Within transition-state theory on ωB97M-V//r2SCAN+rVV10, the reaction O-H* + ZrCl4 → O-ZrCl3* + HCl on amorphous SiO<sub>2</sub> surface bearing 4.1 OH groups per nm² (cell footprint 1.45 nm², gas pressure set to 10 Pa) (remark: r2SCAN+rVV10 missed its lab check on sticking probabilities; one patch of a glass that a learned potential made; the slab has a lower form) is found to have a log10 of the net rate per site in s⁻¹ at 150 °C, ignoring competing reactions of 4.2, a log10 of the net rate per site in s⁻¹ at 250 °C, ignoring competing reactions of 4.2, a log10 of the net rate per site in s⁻¹ at 350 °C, ignoring competing reactions of 4.1 and a log10 of the net rate per site in s⁻¹ at 450 °C, ignoring competing reactions of 3.9.